Compound  Case  Method  Remark  Result
stack of α-In2Se3 (fourfold side down), α-In2Se3 (fourfold side up) and α-In2Se3 (fourfold side down) (bottom to top) in AbBcA CbAaC BcCaB stacking  stacking written from the bottom layer up, anion sites capitalized  r2SCAN+rVV10  not checked against measurements  spacing between the facing atomic planes of layers 1 and 2 (from the bottom) 3.064 Å; spacing between the facing atomic planes of layers 2 and 3 (from the bottom) 3.129 Å
a 4-layer stack of WSe2 in AbA CaC BcB CbC stacking  sites lettered from the bottom, anions in capitals  optB86b-vdW  not checked against measurements  spacing between the facing atomic planes of layers 1 and 2 (from the bottom) 3.199 Å; spacing between the facing atomic planes of layers 2 and 3 (from the bottom) 3.199 Å; spacing between the facing atomic planes of layers 3 and 4 (from the bottom) 3.189 Å
5-layer stack of MoS2 in AbA CaC BcB CbC BcB stacking  stacking written from the bottom layer up, anion sites capitalized  DFT (LDA)  not checked against measurements  spacing between the facing atomic planes of layers 1 and 2 (from the bottom) 2.894 Å; spacing between the facing atomic planes of layers 2 and 3 (from the bottom) 2.898 Å; spacing between the facing atomic planes of layers 3 and 4 (from the bottom) 2.929 Å; spacing between the facing atomic planes of layers 4 and 5 (from the bottom) 2.926 Å
MoS<sub>2</sub>/WS<sub>2</sub>/MoS<sub>2</sub> van der Waals heterostructure with the bottom-to-top stacking sequence AbA/BcB/CaC  sites labeled bottom to top, uppercase for anions and lowercase for cations, strained to the same lattice parameter  r2SCAN+rVV10  not checked against measurements  spacing between the facing atomic planes of layers 1 and 2 (from the bottom) 3.119 Å; spacing between the facing atomic planes of layers 2 and 3 (from the bottom) 3.113 Å